formula & case & functional & remark & ⁹¹Zr anisotropic hyperfine coupling constant b (A∥ = a + 2b) [MHz] \\
\hline
m-O$_{2}$Zr & Nb–F defect pair (Nb$_{Zr}$–F$_{i}$), charge -1, spin 1/2, about C1 symmetry, nucleus: Zr with 7 O at 2.04 to 2.30 Å, 3.8 Å from the atom with the most spin & DD-PBE0 on HSE06 geometries & hardly checked against measurements for such a metal; the isotropic part lacks core polarization & -0.96 \\